BaSrZr2O6 in Pmm2
functional: LAK
electron effective mass: 0.61 m₀